Computed values

trigonal Pb2GeBr6 in P-31m, #162, Sb(Pb) center, sublattice concentration 1/6 by r2SCAN meta-GGA (remark: doubtful: the cell's symmetry or starting geometry may have kept it from a lower structure) → net spin moment of the cell 1 μB, largest spin moment on one atom 0.438 μB